{"compound": "indium antimonide-I", "system": "biaxially strained by +1.5% in the (001) plane", "method": "LDA", "E_strain [meV atom⁻¹]": 2.627, "average in-plane stress (tensile positive) [GPa]": 0.871}
{"compound": "B20 cobalt monosilicide", "system": "[001] axis strained uniaxially by -1%", "method": "GFN1-xTB (tight binding)", "E_strain [meV atom⁻¹]": 0.889, "uniaxial stress (tension positive) [GPa]": -2.523}
{"compound": "In3GaP3Sb", "space_group": "Pmm2", "system": "[001]–[100] shear strain: +3.38%", "method": "PET-OMat-S (machine-learned potential)", "E_strain [meV atom⁻¹]": 3.556, "shear stress [GPa]": 1.256}
{"compound": "Cd2SSe", "space_group": "Cm", "system": "biaxially strained by +1% in the (100) plane", "method": "MACE-MPA-0+D3(BJ) (machine-learned potential)", "E_strain [meV atom⁻¹]": 0.855, "average in-plane stress (tensile positive) [GPa]": 0.507}
{"compound": "MnB2 (manganese diboride)", "space_group": "P6/mmm", "system": "-3.6% equibiaxial strain in (11-20), other strain components zero", "method": "MACE-MPA-0 (machine-learned potential)", "remark": "not the ground state", "E_strain [meV atom⁻¹]": 37.61, "average in-plane stress (tensile positive) [GPa]": -25.63}
{"compound": "Co5Pd", "space_group": "Amm2", "system": "biaxially strained by +3% in the (001) plane", "method": "PET-OMat-S (machine-learned potential)", "E_strain [meV atom⁻¹]": 20.37, "average in-plane stress (tensile positive) [GPa]": 8.891}
{"compound": "SrHfO3 (strontium hafnate)", "space_group": "Imma", "system": "biaxially strained by -1.5% in the (001) plane", "method": "PBE", "E_strain [meV atom⁻¹]": 6.024, "average in-plane stress (tensile positive) [GPa]": -4.521}
{"compound": "SiGe", "space_group": "Imm2", "system": "biaxially strained by +0.5% in the (010) plane", "method": "PET-OMAD-S (machine-learned potential)", "E_strain [meV atom⁻¹]": 0.520, "average in-plane stress (tensile positive) [GPa]": 0.791}
{"compound": "InGa4P3As2", "space_group": "R3m", "system": "[0001] axis strained uniaxially by +3%", "method": "PBE", "E_strain [meV atom⁻¹]": 7.968, "uniaxial stress (tension positive) [GPa]": 3.670}
{"compound": "CdZnS2", "space_group": "P3m1", "system": "+4.5% equibiaxial strain in (11-20), other strain components zero", "method": "Stillinger-Weber (force field)", "E_strain [meV atom⁻¹]": 43.55, "average in-plane stress (tensile positive) [GPa]": 6.389}
{"compound": "ZrSnO4", "space_group": "P-3m1", "system": "biaxially strained by +0.75% in the (0001) plane", "method": "PET-OMat-S+D3(BJ) (machine-learned potential)", "E_strain [meV atom⁻¹]": 1.816, "average in-plane stress (tensile positive) [GPa]": 2.823}
{"compound": "Ge2Sn", "space_group": "P3m1", "system": "-2.25% equibiaxial strain in (0001), other strain components zero", "method": "PET-MAD-S 1.6 (machine-learned potential)", "E_strain [meV atom⁻¹]": 10.62, "average in-plane stress (tensile positive) [GPa]": -2.918}
{"compound": "CdHgZnS3", "space_group": "P3m1", "system": "biaxially strained by -1% in the (0001) plane", "method": "PBE", "E_strain [meV atom⁻¹]": 1.696, "average in-plane stress (tensile positive) [GPa]": -0.978}
{"compound": "Al2CS", "space_group": "R3m", "system": "[1-100] axis strained uniaxially by -1%", "method": "PBEsol", "E_strain [meV atom⁻¹]": 0.910, "uniaxial stress (tension positive) [GPa]": -1.891}
{"compound": "CdMgBr2I2", "space_group": "Pmm2", "system": "[010]–[001] shear strain: +1.2%", "method": "PET-OMat-S+D3(BJ) (machine-learned potential)", "E_strain [meV atom⁻¹]": 0.126, "shear stress [GPa]": 0.087}
{"compound": "TaNbCN", "space_group": "P3m1", "system": "+2.4% biaxial strain in the (11-20) plane", "method": "PET-OMat-S (machine-learned potential)", "E_strain [meV atom⁻¹]": 12.27, "average in-plane stress (tensile positive) [GPa]": 6.471}